{"formula": "orthorhombic Hf₀.₅Zr₀.₅O₂(100) film on an amorphous SiO₂ substrate", "case": "Zr atom (bonded to 6 O at 2.07 to 2.28 Å; 2.2 Å from the defect's centre; 4.0 Å into the orthorhombic Hf0.5Zr0.5O2 from the interface) at an O vacancy (charge +1; spin moment 1 μB; 4.5 Å into the orthorhombic Hf0.5Zr0.5O2 from the interface) in a stack", "xc": "r²SCAN ΔSCF on HSE06 geometries", "remark": "atoms' shifts narrowly missed their lab check; one small model of the interface; the alloy is an ordered stand-in; the mean of any spin-split line; includes a move of the unpaired electrons, which photoemission may not show", "Zr 3d CLS referenced to the mean line inside the orthorhombic Hf₀.₅Zr₀.₅O₂ without the defect [eV]": -0.57}
{"formula": "ordered Hf₀.₅Zr₀.₅O₂", "sg": "Pc", "case": "(La_Hf + Vac_O) complex, polar orthorhombic phase, Hf and Zr in alternate (001) planes, charge -1, on the O site with 2 Hf at 2.04 to 2.13 Å and 1 Zr at 2.17 Å, atom: Zr with 6 O at 2.06 to 2.30 Å, 2.2 Å from the defect", "xc": "r²SCAN ΔSCF", "remark": "such values missed their lab check, which had only other elements", "binding-energy shift of the Zr 3d photoemission peak from its position in the defect-free material [eV]": -1.49, "initial-state term of ΔEB(Zr 3d) (defective minus perfect crystal) [eV]": -0.74, "final-state relaxation contribution to the Zr 3d BE shift from the perfect-lattice value [eV]": -0.75}
{"formula": "alpha-aluminum(III) oxide", "case": "(Ga_Al + Zr_Al) complex, charge +1, atom: Zr with 6 O at 1.99 to 2.14 Å, part of the defect", "xc": "PBEsol ΔSCF on r²SCAN geometries", "remark": "such values missed their lab check, which had only other elements", "Zr 3d core-level binding energy shift relative to substitutional Zr on the Al site in charge state +1 [eV]": -0.04}
{"formula": "film of Hf₀.₅Zr₀.₅O₂ on SiO₂-covered Si(001)", "case": "Zr atom (bonded to 6 O at 1.96 to 2.17 Å; 2.6 Å from the defect's centre; 0.2 Å into the amorphous SiO2 from the SiO2/Hf0.5Zr0.5O2 interface nearest the channel's lower face) at an O vacancy (charge 0; 0.8 Å into the amorphous SiO2 from the SiO2/Hf0.5Zr0.5O2 interface nearest the channel's lower face) in a stack", "xc": "r²SCAN ΔSCF on HSE06 geometries", "remark": "atoms' shifts narrowly missed their lab check; one small model of the interface; atoms move off their sites; without the defect, a final state kept from drawing electrons into an empty level; a final state kept from drawing electrons into an empty level", "XPS binding-energy shift of Zr 3d from the same atom's defect-free value [eV]": -0.02}